cubic LuHO (space group F$\bar{4}$3m, no. 216), temperature: 300, grain: 20 by Boltzmann equation in r2SCAN → orientation-averaged phonon thermal conductivity at 300 K from r²SCAN Boltzmann transport calculations 33.26 W m⁻¹ K⁻¹, minimum principal component of κ$_{ph}$(300 K) from the BTE at the r²SCAN level 33.26 W m⁻¹ K⁻¹, highest-to-lowest directional ratio of lattice thermal conductivity κ$_l$ at 300 K obtained by solving the BTE with r2SCAN force constants 1.00, mean ratio of phonon line width to phonon frequency at 300 K (DFT-BTE, r2SCAN) 0.90 %, fraction of the phonon thermal conductivity carried by interband tunneling at 300 K (r2SCAN BTE) 0.00 %, average lattice thermal conductivity at 300 K for a grain size of 20 nm (r2SCAN) 8.4 W m⁻¹ K⁻¹
monoclinic PbRh$_2$O$_4$ (space group P2$_1$/m, no. 11), temperature: 300 by Boltzmann equation in r2SCAN → orientation-averaged phonon thermal conductivity at 300 K from r²SCAN Boltzmann transport calculations 13.21 W m⁻¹ K⁻¹, lowest directional κ$_L$ at 300 K (r2SCAN) 2.80 W m⁻¹ K⁻¹, r2SCAN anisotropy ratio (max/min) of the lattice thermal conductivity κ$_L$ at 300 K 6.8, mean phonon Γ/ω (r2SCAN, 300 K) 1.1 %, fraction of the phonon thermal conductivity carried by interband tunneling at 300 K (r2SCAN BTE) 3.06 %
LuCuO2 (space group R-3m), temperature: 300 by Boltzmann equation in r2SCAN → orientation-averaged phonon thermal conductivity at 300 K from r²SCAN Boltzmann transport calculations 20.21 W m⁻¹ K⁻¹, lowest directional κ$_L$ at 300 K (r2SCAN) 19.2 W m⁻¹ K⁻¹, highest-to-lowest directional ratio of lattice thermal conductivity κ$_l$ at 300 K obtained by solving the BTE with r2SCAN force constants 1.15, mean ratio of phonon line width to phonon frequency at 300 K (DFT-BTE, r2SCAN) 1.50 %, fraction of the phonon thermal conductivity carried by interband tunneling at 300 K (r2SCAN BTE) 0.46 %
hexagonal WO$_3$ (space group P6, no. 168), temperature: 300 by Boltzmann equation in r2SCAN → orientation-averaged phonon thermal conductivity at 300 K from r²SCAN Boltzmann transport calculations 3.22 W m⁻¹ K⁻¹, lowest directional κ$_L$ at 300 K (r2SCAN) 1.53 W m⁻¹ K⁻¹, r2SCAN anisotropy ratio (max/min) of the lattice thermal conductivity κ$_L$ at 300 K 4.3, mean phonon Γ/ω (r2SCAN, 300 K) 3.6 %, fraction of the phonon thermal conductivity carried by interband tunneling at 300 K (r2SCAN BTE) 25.73 %
monoclinic Sr$_2$CeHfO$_6$ (space group P2$_1$/c, no. 14), temperature: 300 by Boltzmann equation in r2SCAN → orientation-averaged phonon thermal conductivity at 300 K from r²SCAN Boltzmann transport calculations 3.19 W m⁻¹ K⁻¹, minimum principal component of κ$_{ph}$(300 K) from the BTE at the r²SCAN level 3.08 W m⁻¹ K⁻¹, highest-to-lowest directional ratio of lattice thermal conductivity κ$_l$ at 300 K obtained by solving the BTE with r2SCAN force constants 1.10, mean phonon Γ/ω (r2SCAN, 300 K) 3.4 %, fraction of the phonon thermal conductivity carried by interband tunneling at 300 K (r2SCAN BTE) 15.67 %
tetragonal ZnGa$_2$SiN$_4$ (space group I$\bar{4}$2m, no. 121), temperature: 300, grain: 20 by Boltzmann equation in r2SCAN → orientation-averaged phonon thermal conductivity at 300 K from r²SCAN Boltzmann transport calculations 74.06 W m⁻¹ K⁻¹, minimum principal component of κ$_{ph}$(300 K) from the BTE at the r²SCAN level 73.78 W m⁻¹ K⁻¹, highest-to-lowest directional ratio of lattice thermal conductivity κ$_l$ at 300 K obtained by solving the BTE with r2SCAN force constants 1.01, mean ratio of phonon line width to phonon frequency at 300 K (DFT-BTE, r2SCAN) 0.49 %, fraction of the phonon thermal conductivity carried by interband tunneling at 300 K (r2SCAN BTE) 0.19 %, average lattice thermal conductivity at 300 K for a grain size of 20 nm (r2SCAN) 8 W m⁻¹ K⁻¹
orthorhombic CsInSb$_4$ (space group Pnma, no. 62), temperature: 300 by Boltzmann equation in r2SCAN+rVV10 → orientation-averaged phonon thermal conductivity at 300 K from r²SCAN Boltzmann transport calculations 1.39 W m⁻¹ K⁻¹, minimum principal component of κ$_{ph}$(300 K) from the BTE at the r²SCAN level 0.59 W m⁻¹ K⁻¹, highest-to-lowest directional ratio of lattice thermal conductivity κ$_l$ at 300 K obtained by solving the BTE with r2SCAN force constants 4.82, mean ratio of phonon line width to phonon frequency at 300 K (DFT-BTE, r2SCAN) 1.10 %, fraction of the phonon thermal conductivity carried by interband tunneling at 300 K (r2SCAN BTE) 6.00 %
TlCl3 (space group Fddd), temperature: 300 by Boltzmann equation in r2SCAN → orientation-averaged phonon thermal conductivity at 300 K from r²SCAN Boltzmann transport calculations 0.69 W m⁻¹ K⁻¹, minimum principal component of κ$_{ph}$(300 K) from the BTE at the r²SCAN level 0.46 W m⁻¹ K⁻¹, highest-to-lowest directional ratio of lattice thermal conductivity κ$_l$ at 300 K obtained by solving the BTE with r2SCAN force constants 1.88, mean phonon Γ/ω (r2SCAN, 300 K) 6.4 %, wave-like tunneling fraction of the lattice thermal conductivity at 300 K calculated with r2SCAN 29 %
hexagonal PbLuBi$_3$Si$_3$O$_{13}$ (space group P6$_3$, no. 173), temperature: 300 by Boltzmann equation in r2SCAN → orientation-averaged phonon thermal conductivity at 300 K from r²SCAN Boltzmann transport calculations 1.38 W m⁻¹ K⁻¹, minimum principal component of κ$_{ph}$(300 K) from the BTE at the r²SCAN level 1.34 W m⁻¹ K⁻¹, highest-to-lowest directional ratio of lattice thermal conductivity κ$_l$ at 300 K obtained by solving the BTE with r2SCAN force constants 1.08, mean phonon Γ/ω (r2SCAN, 300 K) 3.8 %, wave-like tunneling fraction of the lattice thermal conductivity at 300 K calculated with r2SCAN 36 %
scheelite-type PbWO$_4$, temperature: 300 by Boltzmann equation in r2SCAN → orientation-averaged phonon thermal conductivity at 300 K from r²SCAN Boltzmann transport calculations 1.41 W m⁻¹ K⁻¹, minimum principal component of κ$_{ph}$(300 K) from the BTE at the r²SCAN level 1.37 W m⁻¹ K⁻¹, highest-to-lowest directional ratio of lattice thermal conductivity κ$_l$ at 300 K obtained by solving the BTE with r2SCAN force constants 1.05, mean ratio of phonon line width to phonon frequency at 300 K (DFT-BTE, r2SCAN) 4.18 %, fraction of the phonon thermal conductivity carried by interband tunneling at 300 K (r2SCAN BTE) 22.68 %
rhombohedral Be$_2$SiO$_4$ (space group R$\bar{3}$, no. 148), temperature: 300, grain: 20 by Boltzmann equation in r2SCAN → orientation-averaged phonon thermal conductivity at 300 K from r²SCAN Boltzmann transport calculations 63.15 W m⁻¹ K⁻¹, minimum principal component of κ$_{ph}$(300 K) from the BTE at the r²SCAN level 52.20 W m⁻¹ K⁻¹, highest-to-lowest directional ratio of lattice thermal conductivity κ$_l$ at 300 K obtained by solving the BTE with r2SCAN force constants 1.63, mean ratio of phonon line width to phonon frequency at 300 K (DFT-BTE, r2SCAN) 0.31 %, fraction of the phonon thermal conductivity carried by interband tunneling at 300 K (r2SCAN BTE) 1.43 %, average lattice thermal conductivity at 300 K for a grain size of 20 nm (r2SCAN) 10.9 W m⁻¹ K⁻¹
monoclinic CuV$_2$O$_6$ (space group P2$_1$/c, no. 14), temperature: 300 by Boltzmann equation in r2SCAN (remark: without scattering by spins) → orientation-averaged phonon thermal conductivity at 300 K from r²SCAN Boltzmann transport calculations 3.48 W m⁻¹ K⁻¹, minimum principal component of κ$_{ph}$(300 K) from the BTE at the r²SCAN level 2.77 W m⁻¹ K⁻¹, highest-to-lowest directional ratio of lattice thermal conductivity κ$_l$ at 300 K obtained by solving the BTE with r2SCAN force constants 1.75